When C54 TiSi₂ (Fddd, orthorhombic) is calculated with rSCAN, the density of states within about 0.2 eV of the Fermi level is 0.335 states/eV per atom.
We ran PBE+D3(BJ) on monoclinic Ta₂PdS₆ (C2/m, monoclinic) (ε = +3% along [010], all other strain components zero) and found that its density of states within about 0.2 eV of the Fermi level is 0.094 states/eV per atom, its energy relative to the unstrained cell is 9.039 meV/atom and its uniaxial stress, positive in tension is 5.295 GPa.